compound & system & functional & WBI of the In–N bond to the leaving group & intrinsic atomic orbital (IAO) charge on the In center [e] & IAO atomic charge on the departing N atom [e] & orbital energy of the HOMO [eV] & E_LUMO (possibly a diffuse state) [eV] \\
\hline
aqueous In(OH)2(H2O)-NH2 & before any attack on the bond shown by the dash & ωB97M-V/SMD//B3LYP-D4 & 0.36 & 1.64 & -0.82 & -10.508 & 0.161 \\